Calculations on substitutional Al on the Si site complexed with substitutional Hf on the Si site in α-quartz SiO2 (P3221) (charge 0, spin 1/2, about C1 symmetry, nucleus: Al with 4 O at 1.68 to 1.79 Å, part of the defect, 1.79 Å from the atom with the most spin) with DFT-HSE06 (remark: HSE06, which gave the structure, may spread the hole too far) yield a quadrupole coupling eQVzz/h of ²⁷Al of 14.7 MHz, a field-gradient asymmetry η of 0.63, a net spin on the atom (in its Voronoi cell) of -0.012 electrons, a net s spin on the atom (in its PAW sphere) of -0.003 electrons, a net p spin on the atom (in its PAW sphere) of -0.007 electrons and a net d spin on the atom (in its PAW sphere) of -0.003 electrons.
Calculations on InMe3 adsorbed on bare anatase TiO2(001) (molecularly adsorbed at 0.78 per nm²) with ωB97M-V//r2SCAN+rVV10 (remark: not checked against measurements; partly dissociated, with a bond stretched by over 18%; the real surface's reconstruction is left out; the surface is metastable, as it has a lower form; at best metastable, as a reacted form is lower in r2SCAN+rVV10; a bond of the surface opens) yield an adsorption energy (negative if bound) of -1.85 eV.